Compound & Case & Theory & Remark & Result \\
\hline
an adlayer of CH3O on Si-terminated NiSi2(111) & 1.15 nm² cell & rev-vdW-DF2 & not checked against measurements & mean energy of formation per adspecies at a surface density of 0.9 nm⁻², relative to CH$_{4}$(g), H$_{2}$O(g) and H$_{2}$(g) -0.14 eV; mean energy of formation per adspecies at a surface density of 2.6 nm⁻², relative to CH$_{4}$(g), H$_{2}$O(g) and H$_{2}$(g) -0.13 eV; mean energy of formation per adspecies at a surface density of 4.3 nm⁻², relative to CH$_{4}$(g), H$_{2}$O(g) and H$_{2}$(g) -0.08 eV; mean energy of formation per adspecies at a surface density of 6.1 nm⁻², relative to CH$_{4}$(g), H$_{2}$O(g) and H$_{2}$(g) -0.03 eV; mean energy of formation per adspecies at a surface density of 6.9 nm⁻², relative to CH$_{4}$(g), H$_{2}$O(g) and H$_{2}$(g) 0.01 eV; mean energy of formation per adspecies at a surface density of 7.8 nm⁻², relative to CH$_{4}$(g), H$_{2}$O(g) and H$_{2}$(g) 0.04 eV \\
SiH$_{3}$ adlayer on the Ni-terminated δ-Ni$_{2}$Si(100) surface (lattice parameters b < a < c) & 1.05 nm² cell & optB88-vdW//rev-vdW-DF2 & not checked against measurements & mean reaction energy per adsorbate for forming the adlayer from SiH$_{4}$(g) and H$_{2}$(g), at 1.0 nm⁻² -1.64 eV; mean reaction energy per adsorbate for forming the adlayer from SiH$_{4}$(g) and H$_{2}$(g), at 1.9 nm⁻² -1.65 eV; mean reaction energy per adsorbate for forming the adlayer from SiH$_{4}$(g) and H$_{2}$(g), at 2.9 nm⁻² -1.38 eV; mean reaction energy per adsorbate for forming the adlayer from SiH$_{4}$(g) and H$_{2}$(g), at 3.8 nm⁻² -1.25 eV; mean reaction energy per adsorbate for forming the adlayer from SiH$_{4}$(g) and H$_{2}$(g), at 4.8 nm⁻² -1.15 eV; mean reaction energy per adsorbate for forming the adlayer from SiH$_{4}$(g) and H$_{2}$(g), at 5.7 nm⁻² -0.96 eV \\
adlayer of Cp on Al-terminated Al$_{3}$Ta(110) & 1.86 nm² cell & rev-vdW-DF2 & not checked against measurements & mean reaction energy per adsorbate for forming the adlayer from CH$_{4}$(g) and H$_{2}$(g), at 0.5 nm⁻² 4.91 eV; mean reaction energy per adsorbate for forming the adlayer from CH$_{4}$(g) and H$_{2}$(g), at 1.1 nm⁻² 4.92 eV; mean reaction energy per adsorbate for forming the adlayer from CH$_{4}$(g) and H$_{2}$(g), at 1.6 nm⁻² 4.95 eV; mean reaction energy per adsorbate for forming the adlayer from CH$_{4}$(g) and H$_{2}$(g), at 2.2 nm⁻² 4.97 eV; mean reaction energy per adsorbate for forming the adlayer from CH$_{4}$(g) and H$_{2}$(g), at 2.7 nm⁻² 5.13 eV; mean reaction energy per adsorbate for forming the adlayer from CH$_{4}$(g) and H$_{2}$(g), at 3.2 nm⁻² 5.21 eV \\
adlayer of atomic Si on Si-terminated MnP-type RhSi(011) (axes b < a < c) & 1.58 nm² cell & rev-vdW-DF2 & not checked against measurements & mean reaction energy per adsorbate for forming the adlayer from SiH$_{4}$(g) and H$_{2}$(g), at 16.4 nm⁻² -0.25 eV; mean reaction energy per adsorbate for forming the adlayer from SiH$_{4}$(g) and H$_{2}$(g), at 17.7 nm⁻² -0.21 eV \\
adsorbed layer of atomic carbon on TiSi$_{2}$(131) (C54 phase, Si/Ti-terminated, cell axes a < b < c) & 1.11 nm² cell & rev-vdW-DF2 & not checked against measurements; the surface itself rearranges & mean reaction energy per adsorbate for forming the adlayer from CH$_{4}$(g) and H$_{2}$(g), at 0.9 nm⁻² 1.76 eV; mean reaction energy per adsorbate for forming the adlayer from CH$_{4}$(g) and H$_{2}$(g), at 5.4 nm⁻² 1.84 eV; mean reaction energy per adsorbate for forming the adlayer from CH$_{4}$(g) and H$_{2}$(g), at 7.2 nm⁻² 1.89 eV; mean reaction energy per adsorbate for forming the adlayer from CH$_{4}$(g) and H$_{2}$(g), at 12.7 nm⁻² 2.08 eV \\
SiH/Mo(111) & 1.2 nm² cell & rev-vdW-DF2 & lies above a mixture of thinner and denser layers in rev-vdW-DF2 & mean reaction energy per adsorbate for forming the adlayer from SiH$_{4}$(g) and H$_{2}$(g), at 3.3 nm⁻² -2.21 eV \\
NH$_{2}$ adsorbed on Al/Ir-terminated IrAl(110) & 1.02 nm² cell & RPBE//rev-vdW-DF2 & not checked against measurements; lies above a mixture of thinner and denser layers in rev-vdW-DF2 & mean reaction energy per adsorbate for forming the adlayer from NH$_{3}$(g) and H$_{2}$(g), at 9.8 nm⁻² 0.34 eV \\
O-covered HfN(100) surface with Hf/N termination (atomic O adlayer) & 1.03 nm² cell & rev-vdW-DF2 & not checked against measurements; the program warned about an electronic state & average formation energy per adsorbate with respect to O$_{2}$ gas, 1.0 adsorbates/nm² -3.55 eV \\
layer of NH adsorbates on the mixed Sc–Si termination of ScSi(010) (axis convention c < a < b) & 1.16 nm² cell & RPBE//rev-vdW-DF2 & not checked against measurements; the surface itself rearranges; lies above a mixture of thinner and denser layers in rev-vdW-DF2 & mean reaction energy per adsorbate for forming the adlayer from NH$_{3}$(g) and H$_{2}$(g), at 5.2 nm⁻² -0.13 eV \\
N-terminated (10$\bar{1}$1) surface of ε-phase TaN with a layer of adsorbed Ta atoms & 1.12 nm² cell & optB88-vdW//rev-vdW-DF2 & not checked against measurements; at best metastable in rev-vdW-DF2 & average formation energy per adsorbate at a coverage of 15.2 nm⁻², relative to bulk Ta 0.53 eV; average formation energy per adsorbate at a coverage of 16.1 nm⁻², relative to bulk Ta 0.75 eV \\
an adlayer of SiH on Si-terminated HfSi(210) (axes b < c < a) & 1.07 nm² cell & optB88-vdW//rev-vdW-DF2 & not checked against measurements & mean reaction energy per adsorbate for forming the adlayer from SiH$_{4}$(g) and H$_{2}$(g), at 0.9 nm⁻² -0.14 eV; mean reaction energy per adsorbate for forming the adlayer from SiH$_{4}$(g) and H$_{2}$(g), at 3.7 nm⁻² -0.35 eV; mean reaction energy per adsorbate for forming the adlayer from SiH$_{4}$(g) and H$_{2}$(g), at 7.5 nm⁻² -0.34 eV; mean reaction energy per adsorbate for forming the adlayer from SiH$_{4}$(g) and H$_{2}$(g), at 9.4 nm⁻² -0.32 eV; mean reaction energy per adsorbate for forming the adlayer from SiH$_{4}$(g) and H$_{2}$(g), at 11.2 nm⁻² -0.26 eV; mean reaction energy per adsorbate for forming the adlayer from SiH$_{4}$(g) and H$_{2}$(g), at 13.1 nm⁻² -0.18 eV \\
Al(CH$_{3}$) adsorbed on Al/Rh-terminated RhAl(110) & 1.01 nm² cell & r²SCAN+rVV10//rev-vdW-DF2 & not checked against measurements & average formation energy per adsorbate with respect to solid Al, CH$_{4}$ gas and H$_{2}$ gas, 8.9 adsorbates/nm² -0.52 eV \\
an adlayer of atomic N on Ru(10-15) & 1.35 nm² cell & r²SCAN+rVV10//rev-vdW-DF2 & the surface itself rearranges & average formation energy per adsorbate with respect to N$_{2}$ gas, 14.8 adsorbates/nm² -0.19 eV; average formation energy per adsorbate with respect to N$_{2}$ gas, 18.5 adsorbates/nm² 0.12 eV; average formation energy per adsorbate with respect to N$_{2}$ gas, 19.2 adsorbates/nm² 0.20 eV \\
Si-terminated hexagonal MoSi$_{2}$(10$\bar{1}$1) covered with atomic carbon & 1.07 nm² cell & RPBE//rev-vdW-DF2 & not checked against measurements; the surface itself rearranges; lies above a mixture of thinner and denser layers in rev-vdW-DF2 & mean reaction energy per adsorbate for forming the adlayer from CH$_{4}$(g) and H$_{2}$(g), at 9.4 nm⁻² 2.58 eV \\
an adlayer of NH on Ru/Si-terminated CsCl-type RuSi(110) & 0.97 nm² cell & rev-vdW-DF2 & not checked against measurements; the surface itself rearranges & mean reaction energy per adsorbate for forming the adlayer from NH$_{3}$(g) and H$_{2}$(g), at 10.3 nm⁻² -0.06 eV; mean reaction energy per adsorbate for forming the adlayer from NH$_{3}$(g) and H$_{2}$(g), at 12.3 nm⁻² 0.04 eV; mean reaction energy per adsorbate for forming the adlayer from NH$_{3}$(g) and H$_{2}$(g), at 14.4 nm⁻² 0.21 eV; mean reaction energy per adsorbate for forming the adlayer from NH$_{3}$(g) and H$_{2}$(g), at 16.5 nm⁻² 0.36 eV \\
adlayer of CN on the Si termination of Mo$_{5}$Si$_{3}$(110) & 1.01 nm² cell & optB88-vdW//rev-vdW-DF2 & not checked against measurements; the surface itself rearranges; at best metastable in rev-vdW-DF2; lies above a mixture of thinner and denser layers in rev-vdW-DF2 & mean energy of formation per adspecies at a surface density of 11.9 nm⁻², relative to CH$_{4}$(g), NH$_{3}$(g) and H$_{2}$(g) 2.85 eV \\
Al-terminated γ-TiAl(110) bearing a CN adlayer & 1.37 nm² cell & r²SCAN+rVV10//rev-vdW-DF2 & not checked against measurements; the slab's lower magnetic state isn't used & mean energy of formation per adspecies at a surface density of 0.7 nm⁻², relative to CH$_{4}$(g), NH$_{3}$(g) and H$_{2}$(g) 1.69 eV; mean energy of formation per adspecies at a surface density of 2.9 nm⁻², relative to CH$_{4}$(g), NH$_{3}$(g) and H$_{2}$(g) 1.51 eV \\
adlayer of CH$_{3}$O on the Si termination of TaSi$_{2}$(10$\bar{1}$2) & 1.53 nm² cell & RPBE//rev-vdW-DF2 & not checked against measurements & mean energy of formation per adspecies at a surface density of 0.7 nm⁻², relative to CH$_{4}$(g), H$_{2}$O(g) and H$_{2}$(g) 0.55 eV; mean energy of formation per adspecies at a surface density of 2.6 nm⁻², relative to CH$_{4}$(g), H$_{2}$O(g) and H$_{2}$(g) 0.67 eV; mean energy of formation per adspecies at a surface density of 3.9 nm⁻², relative to CH$_{4}$(g), H$_{2}$O(g) and H$_{2}$(g) 0.69 eV; mean energy of formation per adspecies at a surface density of 5.2 nm⁻², relative to CH$_{4}$(g), H$_{2}$O(g) and H$_{2}$(g) 0.68 eV; mean energy of formation per adspecies at a surface density of 6.5 nm⁻², relative to CH$_{4}$(g), H$_{2}$O(g) and H$_{2}$(g) 0.77 eV \\
an adlayer of NiCp on Ni/Si-terminated NiSi(010) (axes b < a < c) & 1.16 nm² cell & rev-vdW-DF2 & not checked against measurements; a forced packing, past saturation & average formation energy per adsorbate with respect to solid Ni, CH$_{4}$ gas and H$_{2}$ gas, 4.3 adsorbates/nm² 5.19 eV \\
atomic Al adlayer on W(110) & 1.14 nm² cell & RPBE//rev-vdW-DF2 & not checked against measurements; lies above a mixture of thinner and denser layers in rev-vdW-DF2 & average formation energy per adsorbate at a coverage of 3.5 nm⁻², relative to bulk Al -0.75 eV; average formation energy per adsorbate at a coverage of 5.3 nm⁻², relative to bulk Al -0.79 eV; average formation energy per adsorbate at a coverage of 7.0 nm⁻², relative to bulk Al -0.83 eV \\
adlayer of EtCp on Si-terminated CoSi2(111) & 1.12 nm² cell & rev-vdW-DF2 & not checked against measurements & mean reaction energy per adsorbate for forming the adlayer from CH$_{4}$(g) and H$_{2}$(g), at 0.9 nm⁻² 6.31 eV; mean reaction energy per adsorbate for forming the adlayer from CH$_{4}$(g) and H$_{2}$(g), at 1.8 nm⁻² 6.40 eV; mean reaction energy per adsorbate for forming the adlayer from CH$_{4}$(g) and H$_{2}$(g), at 2.7 nm⁻² 6.42 eV; mean reaction energy per adsorbate for forming the adlayer from CH$_{4}$(g) and H$_{2}$(g), at 3.6 nm⁻² 6.64 eV \\
adlayer of atomic Si on Si-terminated PtSi(011) (axes b < a < c) & 1.58 nm² cell & RPBE//rev-vdW-DF2 & not checked against measurements & mean reaction energy per adsorbate for forming the adlayer from SiH$_{4}$(g) and H$_{2}$(g), at 0.6 nm⁻² 0.24 eV; mean reaction energy per adsorbate for forming the adlayer from SiH$_{4}$(g) and H$_{2}$(g), at 10.1 nm⁻² 0.10 eV; mean reaction energy per adsorbate for forming the adlayer from SiH$_{4}$(g) and H$_{2}$(g), at 12.7 nm⁻² 0.14 eV; mean reaction energy per adsorbate for forming the adlayer from SiH$_{4}$(g) and H$_{2}$(g), at 15.8 nm⁻² 0.17 eV \\
adlayer of CN on the Si termination of Mo$_{3}$Si(110) & 1.35 nm² cell & RPBE//rev-vdW-DF2 & not checked against measurements; the surface itself rearranges & mean energy of formation per adspecies at a surface density of 8.9 nm⁻², relative to CH$_{4}$(g), NH$_{3}$(g) and H$_{2}$(g) 3.25 eV \\
an adlayer of CN on Al/Sc-terminated Al3Sc(111) & 1.16 nm² cell & optB88-vdW//rev-vdW-DF2 & not checked against measurements; the surface itself rearranges & mean energy of formation per adspecies at a surface density of 0.9 nm⁻², relative to CH$_{4}$(g), NH$_{3}$(g) and H$_{2}$(g) 1.64 eV; mean energy of formation per adspecies at a surface density of 5.2 nm⁻², relative to CH$_{4}$(g), NH$_{3}$(g) and H$_{2}$(g) 1.90 eV \\